We ran r2SCAN meta-GGA on cleavage fracture on (110) planes in strontium fluoride (SrF2) [Fm-3m, #225] (cubic fluorite lattice, fracture between atomic layers initially separated by 2.05 Å, both terminating layers containing strontium and fluorine) (remark: not checked against measurements) and found that its relaxed cleavage energy (sum over both faces, 1×1 cell) is 1.297 J m⁻², its unrelaxed work of separation (both surfaces combined) is 1.473 J m⁻², its critical cleavage stress σ_c for rigid separation is 10.0 GPa, its displacement jump at peak traction is 0.52 Å and its ideal work of separation per severed bond (no relaxation) is 0.27 eV.
We ran PBEsol on rescaled r²SCAN geometries on cleavage fracture on (101) planes in ruthenium dioxide (RuO2) [P42/mnm, #136] (rutile-type, interlayer spacing 0.99 Å at the cleavage plane, O as the top layer of each surface) (remark: not checked against measurements) and found that its relaxed cleavage energy (sum over both faces, 1×1 cell) is 3.02 J m⁻².
We ran r2SCAN meta-GGA on decohesion at a (100) layer of lanthanum atoms substituting for copper in copper (Cu) [Fm-3m, #225] (lanthanum sheet concentration 3.92/nm², equivalent to 1 in every 4 primitive planar cells, neutral supercell, split at an interlayer distance of 1.79 Å) (remark: not checked against measurements) and found that its relaxed cleavage energy (sum over both faces) is 1.282 J m⁻².
When decohesion at a (111) layer of beryllium atoms substituting for iridium in iridium (Ir) [Fm-3m, #225] (beryllium sheet concentration 3.91/nm², equivalent to 1 in every 4 primitive planar cells, neutral supercell, split at an interlayer distance of 2.22 Å) is calculated with r2SCAN meta-GGA (remark: not checked against measurements), the relaxed cleavage energy (sum over both faces) is 5.16 J m⁻².
We ran r²SCAN+rVV10 on r²SCAN geometries on cleavage on the (10-10) plane of Si [P63/mmc] (hexagonal-diamond structure, cut between atomic planes 2.21 Å apart) (remark: not checked against measurements) and found that its relaxed cleavage energy (sum over both faces, 1×1 cell) is 2.92 J m⁻², its unrelaxed work of separation (both surfaces combined) is 3.35 J m⁻² and its ideal cleavage strength (rigid separation, estimated at the opening where the r2SCAN stress peaks) is 24.0 GPa.
When cleavage fracture on (110) planes in iridium oxide (IrO2) [P42/mnm, #136] (rutile-type, interlayer spacing 0.74 Å at the cleavage plane, O as the top layer of each surface) is calculated with r2SCAN meta-GGA (remark: not checked against measurements; may be of another magnetic state), the relaxed cleavage energy (sum over both faces, 1×1 cell) is 3.54 J m⁻², the unrelaxed work of separation (both surfaces combined) is 3.69 J m⁻², the critical cleavage stress σ_c for rigid separation is 34.5 GPa, the displacement jump at peak traction is 0.37 Å and the ideal work of separation per severed bond (no relaxation) is 2.31 eV.
We ran HSE06 on r²SCAN geometries on cleavage fracture on (0001) planes in silicon carbide (SiC) [P63mc, #186] (wurtzite, cleaved between planes 1.90 Å apart, Si-terminated on one face and C-terminated on the other) (remark: not checked against measurements; may depend on the slab's thickness) and found that its relaxed cleavage energy (sum over both faces, 1×1 cell) is 7.33 J m⁻².
When cleavage fracture on (001) planes in silica (SiO2) [P41212, #92] (α-cristobalite structure, cut between atomic planes 0.79 Å apart, with O outermost on both sides, reconstructed in a cell of 4.97 × 9.94 Å) is calculated with r2SCAN meta-GGA (remark: not checked against measurements; may depend on the slab's thickness; the slab may have begun to change phase, so it may depend on the thickness), the relaxed work of separation W_sep for the lowest-energy structure found with r2SCAN (both surfaces combined) is 1.642 J m⁻².
When cleavage fracture on (101) planes in titanium monosilicide (TiSi) [Pnma, #62] (FeB-type structure, b < c < a setting, cleaved across a 0.38 Å interplanar gap, Ti-terminated on both faces) is calculated with r²SCAN+rVV10 on r²SCAN geometries (remark: not checked against measurements; r2SCAN probably overstates the clean faces' magnetism), the relaxed cleavage energy (sum over both faces, 1×1 cell) is 5.06 J m⁻², the unrelaxed work of separation (both surfaces combined) is 5.64 J m⁻² and the ideal cleavage strength (rigid separation, estimated at the opening where the r2SCAN stress peaks) is 32.8 GPa.
We ran r²SCAN+rVV10 on r²SCAN geometries on cleavage fracture on (10-11) planes in bismuth (Bi) [R-3m, #166] (A7-type, interlayer spacing of 2.01 Å at the cleavage plane) (remark: not checked against measurements; may depend on the slab's thickness) and found that its relaxed cleavage energy (sum over both faces, 1×1 cell) is 1.23 J m⁻².
When cleavage fracture on (110) planes in AuCu [P4/mmm, #123] (CuAu-type (L1_0), complementary Cu and Au terminations, layers 1.42 Å apart before cleavage) is calculated with PBEsol on rescaled r²SCAN geometries (remark: not checked against measurements), the relaxed cleavage energy (sum over both faces, 1×1 cell) is 3.00 J m⁻², the unrelaxed work of separation (both surfaces combined) is 3.21 J m⁻² and the ideal cleavage strength (rigid separation, estimated at the opening where the r2SCAN stress peaks) is 19.5 GPa.
We ran r2SCAN meta-GGA on cleavage fracture on (001) planes in titanium dioxide (TiO2) [P42/mnm, #136] (rutile-type, interlayer spacing 1.48 Å at the cleavage plane, Ti and O in the top layer of each surface) (remark: not checked against measurements; may depend on the slab's thickness) and found that its relaxed cleavage energy (sum over both faces, 1×1 cell) is 3.23 J m⁻².
When cleavage fracture on (111) planes in indium antimonide (InSb) [F-43m, #216] (stepped cleavage, 9.27 × 9.27 Å surface cell, γ = 60°) is calculated with HSE06 on r²SCAN geometries (remark: not checked against measurements; may depend on the slab's thickness; may be of another magnetic state), the relaxed work of separation W_sep for the lowest-energy structure found with r2SCAN (both surfaces combined) is 1.069 J m⁻².
We ran PBEsol on rescaled r²SCAN geometries on cleavage fracture on (001) planes in platinum silicide (PtSi) [Pnma, #62] (MnP type, b < a < c, cleaved between planes spaced 0.98 Å apart, Si-terminated on both sides, reconstructed 5.61 × 7.22 Å surface cell) (remark: not checked against measurements; in r2SCAN the structure is unstable, or nearly so, even before it's strained) and found that its relaxed work of separation W_sep for the lowest-energy structure found with r2SCAN (both surfaces combined) is 3.11 J m⁻².
We ran RPBE on rescaled r²SCAN geometries on cleavage fracture on (100) planes in TiRu [Pm-3m, #221] (split across an interplanar gap of 1.53 Å, exposing titanium on one face and ruthenium on the opposite face) (remark: not checked against measurements) and found that its relaxed cleavage energy (sum over both faces, 1×1 cell) is 5.42 J m⁻², its unrelaxed work of separation (both surfaces combined) is 6.01 J m⁻² and its ideal cleavage strength (rigid separation, estimated at the opening where the r2SCAN stress peaks) is 37.1 GPa.
When cleavage fracture on (111) planes in boron arsenide (BAs) [F-43m, #216] (split across an interplanar gap of 2.07 Å, exposing boron on one face and arsenic on the opposite face) is calculated with r2SCAN meta-GGA (remark: not checked against measurements; may depend on the slab's thickness), the relaxed cleavage energy (sum over both faces, 1×1 cell) is 4.02 J m⁻², the unrelaxed work of separation (both surfaces combined) is 4.45 J m⁻² and the ideal work of separation per severed bond (no relaxation) is 2.76 eV.
When cleavage fracture on (101) planes in titanium trialuminide (TiAl3) [I4/mmm, #139] (D0₂₂, 0.87 Å interlayer spacing across the cut, pure-Al outer layer on each face) is calculated with RPBE on rescaled r²SCAN geometries (remark: not checked against measurements; may be of another magnetic state), the relaxed cleavage energy (sum over both faces, 1×1 cell) is 3.46 J m⁻², the unrelaxed work of separation (both surfaces combined) is 3.62 J m⁻² and the ideal cleavage strength (rigid separation, estimated at the opening where the r2SCAN stress peaks) is 21.5 GPa.
When cleavage fracture on (111) planes in lead sulfide (PbS) [Fm-3m, #225] (stepped cleavage, 8.45 × 8.45 Å surface cell, γ = 60°) is calculated with HSE06 on r²SCAN geometries (remark: not checked against measurements; may depend on the slab's thickness; may be of another magnetic state), the relaxed work of separation W_sep for the lowest-energy structure found with r2SCAN (both surfaces combined) is 0.608 J m⁻².
When cleavage fracture on (110) planes in barium stannate (BaSnO3) [Pm-3m, #221] (cubic perovskite, stepped fracture surface, in-plane cell 5.84 Å × 8.27 Å) is calculated with HSE06 on r²SCAN geometries (remark: not checked against measurements; may depend on the slab's thickness), the relaxed work of separation W_sep for the lowest-energy structure found with r2SCAN (both surfaces combined) is 2.58 J m⁻².
When cleavage fracture on (100) planes in AuCu3 [Pm-3m, #221] (L12, cleavage-plane spacing 1.87 Å, Cu-terminated on one side and Cu+Au-terminated on the other) is calculated with r²SCAN+rVV10 on r²SCAN geometries (remark: not checked against measurements), the relaxed cleavage energy (sum over both faces, 1×1 cell) is 3.67 J m⁻², the unrelaxed work of separation (both surfaces combined) is 3.73 J m⁻² and the ideal cleavage strength (rigid separation, estimated at the opening where the r2SCAN stress peaks) is 23.0 GPa.
We ran RPBE on rescaled r²SCAN geometries on cleavage fracture on (011) planes in titanium disilicide (TiSi2) [Cmcm, #63] (C49-type structure, axes a < c < b, cut along a corrugated surface whose sides mesh by 0.40 Å, Si terminating both sides) (remark: not checked against measurements) and found that its relaxed cleavage energy (sum over both faces, 1×1 cell) is 2.88 J m⁻².
When cleavage fracture on (10-11) planes in yttrium (Y) [P63/mmc, #194] (fracture between adjacent planes of atoms initially 2.32 Å apart) is calculated with PBEsol on rescaled r²SCAN geometries (remark: not checked against measurements), the relaxed cleavage energy (sum over both faces, 1×1 cell) is 2.19 J m⁻², the unrelaxed work of separation (both surfaces combined) is 2.25 J m⁻² and the ideal cleavage strength (rigid separation, estimated at the opening where the r2SCAN stress peaks) is 9.25 GPa.
We ran HSE06 on r²SCAN geometries on cleavage fracture on (111) planes in zinc telluride (ZnTe) [F-43m, #216] (stepped cleavage, 8.65 × 8.65 Å surface cell, γ = 60°) (remark: not checked against measurements; may depend on the slab's thickness) and found that its relaxed work of separation W_sep for the lowest-energy structure found with r2SCAN (both surfaces combined) is 0.828 J m⁻².